Simulation summary

Within r2SCAN, of the electrons alone, at long wavelengths, As4Te3S3 (space group P2_1, monoclinic) is found to have an optical anisotropy Δn of 0.813 and a refractive index of 3.266.

Within r2SCAN+rVV10, Cs2AgCl3 (space group Immm, orthorhombic) is found to have a D_calc of 3.83 g/cm3 and an atomisation energy per atom of 3.18 eV/atom.

Within rev-vdW-DF2, AlGePo (space group R-3m, rhombohedral) is found to have an atomic volume of 30.1 Å3/atom.

Within PET-OMAD, anharmonic (SCPH) (on a structure that the potential relaxed and DFT didn't), Cs2TeI6 (space group Fm-3m, cubic) (temperature: 300) is found to have a MLIP-based SCPH lowest static phonon frequency of the superlattice at 300 K of 14 1/cm, a static frequency of the softest cell-doubling mode at 300 K (SCPH, machine-learned potential) of 15 1/cm, a σ^A(300 K) from SCPH using an ML potential of 0.36, a vibrational free energy at 300 K from SCPH with a machine-learned potential of -111.2 meV per atom and an onset temperature of phonon stability (SCPH, ML potential) of 0.0 K.

Within r2SCAN+rVV10, NaBiCu2Cl6 (space group R-3, rhombohedral) is found to have a D_calc of 3.92 g/cm3, a decomposition energy (negative if stable) of 26 meV per atom and an atomisation energy per atom of 3.11 eV/atom.

Within r²SCAN, NdZn (space group Pm-3m) (remark: 4f moments left out) is found to have a net magnetization of 0.00 Bohr magnetons per atom.

Cd3SCl4 (space group P3m1, trigonal) was studied in r2SCAN+D4, where its net magnetization equals 0.00 Bohr magnetons per atom.

Li2MgZrO4 (space group Imm2, orthorhombic) was studied in r²SCAN, where its calculated E_g^dir equals 3.91 eV.